Calculated properties

CuGeAsSe(0001) surface (R3m), top layer Cu, then Se / r²SCAN / work function: 3.87 eV